| crystal | space group | system | method | avg. NN spacing (Sc–C) [Å] | avg. NN spacing (Al–C) [Å] |
|---|---|---|---|---|---|
| Sc<sub>3.75</sub>Al<sub>0.25</sub>C<sub>3</sub> | I-43d, No. 220 | random solid solution | r2SCAN meta-GGA | 2.25 | 2.03 |